Computed values

Calculations on Sc2FeIr [#123] with PBEsol yield a N(E) within ~0.2 eV of EF of 0.955 states/eV per atom, a ⟨vF⟩ of 3.050 10⁵ m/s, an electron spin polarization in an energy window around EF of -64.10 %, a GH of 70.07 GPa, an aggregate Young's modulus Y (VRH) of 181.4 GPa and an elastic constant C11 of 233.2 GPa. Calculations on Ag7Ni [#12] with PBEsol yield an enthalpy of formation of 0.08 eV per atom. Experiment gives Nb (Im-3m) a Young's modulus of 110 GPa (polycrystal, 293 K, cast niobium). Experiment gives Nb (bcc, Im-3m) a shear modulus of 37.5 GPa (polycrystal, 298 K, commercial purity) and a Poisson's ratio of 0.38 (293 K). With MACE-MPA-0 (machine-learned potential), we obtain for A15 niobium metal a GH of 24.75 GPa, an aggregate Young's modulus Y (VRH) of 70.68 GPa, an elastic constant C11 of 213.2 GPa, an elastic constant C12 of 138.3 GPa, an elastic constant C44 of 18.65 GPa and a Poisson's ratio (Voigt–Reuss–Hill average) of 0.428. Calculations on EuZnIn [#44] (+0.8% biaxial strain in the (001) plane) with PBEsol yield a longest In–X distance (X = first-shell neighbor) of 3.419 angstrom and a strain perpendicular to the (001) plane of -0.662 %. With SevenNet-l3i5 (machine-learned potential), we obtain for Hf5MoIr4 [#123] an enthalpy of formation of -0.79 eV per atom. Calculations on Fe2Rh5Cu [I4/mmm] with PBEsol yield a V/N of 12.9 A^3/atom. With PET-OMat-S (machine-learned potential), we obtain for CaSc2Pt3 [P4/mmm] a V/N of 19.3 A^3/atom. Calculations on Ir3CuAl3 [#160] with r²SCAN yield a V/N of 14.1 A^3/atom.